We ran DFT (r2SCAN) on PtIrMgB (Amm2) and found that its second-order elastic constant C11 is 485 GPa, its second-order elastic constant C12 is 80.4 GPa, its second-order elastic constant C13 is 102 GPa, its second-order elastic constant C22 is 414 GPa, its second-order elastic constant C23 is 125 GPa and its second-order elastic constant C33 is 283 GPa.

When ScIrPdSn (F-43m) is calculated with DFT (r2SCAN), the second-order elastic constant C11 is 179 GPa, the second-order elastic constant C12 is 160 GPa and the second-order elastic constant C44 is 77.8 GPa.

We ran r²SCAN+U on FeGe2O4 (Imma) and found that its second-order elastic constant C44 is 85.0 GPa, its second-order elastic constant C55 is 67.1 GPa and its second-order elastic constant C66 is 21.1 GPa.

We ran DFT (r2SCAN) on WHf2CaO8 (Cmmm) and found that its second-order elastic constant C11 is 445 GPa, its second-order elastic constant C12 is 26.1 GPa, its second-order elastic constant C13 is 138 GPa, its second-order elastic constant C22 is 381 GPa, its second-order elastic constant C23 is 112 GPa and its second-order elastic constant C33 is 403 GPa.

We ran DFT (r2SCAN) on AuCu5 (Cm) and found that its second-order elastic constant C44 is 55.5 GPa, its second-order elastic constant C55 is 55.8 GPa, its second-order elastic constant C66 is 52.2 GPa, its second-order elastic constant C15 is -33.8 GPa, its second-order elastic constant C25 is 15.3 GPa and its second-order elastic constant C35 is 13.1 GPa.

When C6H11BrN2O (P-1) is calculated with r²SCAN+rVV10, the second-order elastic constant C45 is 0.5 GPa, the second-order elastic constant C46 is -0.7 GPa and the second-order elastic constant C56 is -0.4 GPa.

When Sn2Ga2Ca3 (Immm) is calculated with DFT (r2SCAN), the second-order elastic constant C44 is 16.7 GPa, the second-order elastic constant C55 is 33.2 GPa and the second-order elastic constant C66 is 33.3 GPa.

We ran DFT (r2SCAN) on Sr3Cu4Ga2 (C2/m) and found that its second-order elastic constant C44 is 34.6 GPa, its second-order elastic constant C55 is 18.6 GPa, its second-order elastic constant C66 is 18.1 GPa, its second-order elastic constant C15 is -13.1 GPa, its second-order elastic constant C25 is 5.9 GPa and its second-order elastic constant C35 is 6.1 GPa.

When SrPdSn6 (Amm2) is calculated with DFT (r2SCAN), the second-order elastic constant C11 is 82.9 GPa, the second-order elastic constant C12 is 32.8 GPa, the second-order elastic constant C13 is 35.7 GPa, the second-order elastic constant C22 is 72.5 GPa, the second-order elastic constant C23 is 33.1 GPa and the second-order elastic constant C33 is 52.6 GPa.

When Bi2ZrBa (R-3m) is calculated with r²SCAN+rVV10, the second-order elastic constant C11 is 80.1 GPa, the second-order elastic constant C12 is 25.0 GPa, the second-order elastic constant C13 is 39.5 GPa, the second-order elastic constant C33 is 83.4 GPa, the second-order elastic constant C44 is 42.5 GPa and the second-order elastic constant C14 is 20.3 GPa.

When Al2NiCr (P4/mmm) is calculated with DFT (r2SCAN), the second-order elastic constant C11 is 261 GPa, the second-order elastic constant C12 is 9.7 GPa, the second-order elastic constant C13 is 110 GPa, the second-order elastic constant C33 is 141 GPa, the second-order elastic constant C44 is 141 GPa and the second-order elastic constant C66 is 70.8 GPa.

When La8SbAs3Te4 (R-3m) is calculated with r²SCAN+rVV10, the second-order elastic constant C11 is 109 GPa, the second-order elastic constant C12 is 32.9 GPa, the second-order elastic constant C13 is 49.4 GPa, the second-order elastic constant C33 is 90.7 GPa, the second-order elastic constant C44 is 52.6 GPa and the second-order elastic constant C14 is -22.6 GPa.

We ran DFT (r2SCAN) on ThCF (C2/m) and found that its second-order elastic constant C11 is 184 GPa, its second-order elastic constant C12 is 80.6 GPa, its second-order elastic constant C13 is 72.5 GPa, its second-order elastic constant C22 is 214 GPa, its second-order elastic constant C23 is 86.5 GPa and its second-order elastic constant C33 is 191 GPa.

We ran DFT (r2SCAN) on IrYCaGe2 (C2/m) and found that its second-order elastic constant C44 is 46.7 GPa, its second-order elastic constant C55 is 54.4 GPa, its second-order elastic constant C66 is 31.2 GPa, its second-order elastic constant C15 is -4.9 GPa, its second-order elastic constant C25 is 7.3 GPa and its second-order elastic constant C35 is 6.0 GPa.

We ran r²SCAN+U on FeNiAgF6 (P-31c) and found that its second-order elastic constant C11 is 113 GPa, its second-order elastic constant C12 is 66.7 GPa, its second-order elastic constant C13 is 41.7 GPa, its second-order elastic constant C33 is 48.4 GPa, its second-order elastic constant C44 is 15.3 GPa and its second-order elastic constant C15 is 5.5 GPa.

We ran r²SCAN+U on Co3NiTlO8 (C2/m) and found that its second-order elastic constant C44 is 23.3 GPa, its second-order elastic constant C55 is 32.8 GPa, its second-order elastic constant C66 is 93.0 GPa, its second-order elastic constant C15 is 12.5 GPa, its second-order elastic constant C25 is -2.7 GPa and its second-order elastic constant C35 is 18.8 GPa.

We ran r²SCAN+U on Ca2CoTaO6 (P21/m) and found that its second-order elastic constant C11 is 269 GPa, its second-order elastic constant C12 is 104 GPa, its second-order elastic constant C13 is 119 GPa, its second-order elastic constant C22 is 334 GPa, its second-order elastic constant C23 is 108 GPa and its second-order elastic constant C33 is 282 GPa.

When BiInPd4 (C2/m) is calculated with DFT (r2SCAN), the second-order elastic constant C44 is 45.2 GPa, the second-order elastic constant C55 is 25.7 GPa, the second-order elastic constant C66 is 33.6 GPa, the second-order elastic constant C15 is 15.1 GPa, the second-order elastic constant C25 is -0.5 GPa and the second-order elastic constant C35 is 7.3 GPa.

We ran DFT (r2SCAN) on TiCr2S4 (Cm) and found that its second-order elastic constant C46 is 4.1 GPa.

We ran DFT (r2SCAN) on Co4YLa (Pmmm) and found that its second-order elastic constant C11 is 173 GPa, its second-order elastic constant C12 is 46.4 GPa, its second-order elastic constant C13 is 100 GPa, its second-order elastic constant C22 is 144 GPa, its second-order elastic constant C23 is 46.9 GPa and its second-order elastic constant C33 is 174 GPa.

When MgAgRbSe2 (Cmme) is calculated with r²SCAN+rVV10, the second-order elastic constant C11 is 45.3 GPa, the second-order elastic constant C12 is 9.9 GPa, the second-order elastic constant C13 is 16.3 GPa, the second-order elastic constant C22 is 43.4 GPa, the second-order elastic constant C23 is 17.1 GPa and the second-order elastic constant C33 is 35.2 GPa.

We ran DFT (r2SCAN) on GaCo5Mn6 (Cmmm) and found that its second-order elastic constant C44 is 135 GPa, its second-order elastic constant C55 is 135 GPa and its second-order elastic constant C66 is 66.3 GPa.

We ran DFT (r2SCAN) on Rh6TaSc5 (Cmmm) and found that its second-order elastic constant C11 is 219 GPa, its second-order elastic constant C12 is 97.6 GPa, its second-order elastic constant C13 is 146 GPa, its second-order elastic constant C22 is 211 GPa, its second-order elastic constant C23 is 148 GPa and its second-order elastic constant C33 is 176 GPa.

When Cu5O2(AsO4)2 (P-1) is calculated with DFT (r2SCAN), the second-order elastic constant C44 is 44.6 GPa, the second-order elastic constant C55 is 59.8 GPa, the second-order elastic constant C66 is 65.2 GPa, the second-order elastic constant C14 is -1.6 GPa, the second-order elastic constant C15 is -52.3 GPa and the second-order elastic constant C16 is -17.2 GPa.

We ran DFT (r2SCAN) on RhNdSi2 (Cmcm) and found that its second-order elastic constant C44 is 55.0 GPa, its second-order elastic constant C55 is 37.1 GPa and its second-order elastic constant C66 is 57.8 GPa.

When Ni13Er4C4 (Cmmm) is calculated with DFT (r2SCAN), the second-order elastic constant C44 is 60.7 GPa, the second-order elastic constant C55 is 58.0 GPa and the second-order elastic constant C66 is 86.2 GPa.

When Sr2Pd4GaSn3 (P-4m2) is calculated with DFT (r2SCAN), the second-order elastic constant C11 is 118 GPa, the second-order elastic constant C12 is 47.0 GPa, the second-order elastic constant C13 is 75.9 GPa, the second-order elastic constant C33 is 106 GPa and the second-order elastic constant C66 is 15.1 GPa.

We ran DFT (r2SCAN) on ZnGe(PO4)2 (C2/m) and found that its second-order elastic constant C11 is 194 GPa, its second-order elastic constant C12 is 93.3 GPa, its second-order elastic constant C13 is 38.4 GPa, its second-order elastic constant C22 is 338 GPa, its second-order elastic constant C23 is 53.7 GPa and its second-order elastic constant C33 is 124 GPa.

When LaYCo2 (Pmc21) is calculated with DFT (r2SCAN), the second-order elastic constant C44 is 22.8 GPa, the second-order elastic constant C55 is 24.6 GPa and the second-order elastic constant C66 is 29.5 GPa.

We ran DFT (r2SCAN) on Pr2O2(CN2) (P-3m1) and found that its second-order elastic constant C11 is 170 GPa, its second-order elastic constant C12 is 82.1 GPa, its second-order elastic constant C13 is 79.6 GPa, its second-order elastic constant C33 is 193 GPa, its second-order elastic constant C44 is 6.6 GPa and its second-order elastic constant C14 is -2.3 GPa.

When CuIr2Sr2Si3 (Amm2) is calculated with DFT (r2SCAN), the second-order elastic constant C44 is 68.1 GPa, the second-order elastic constant C55 is 63.0 GPa and the second-order elastic constant C66 is 89.5 GPa.

When PdCa2Si3 (Fmmm) is calculated with DFT (r2SCAN), the second-order elastic constant C44 is 35.2 GPa, the second-order elastic constant C55 is 61.2 GPa and the second-order elastic constant C66 is 35.7 GPa.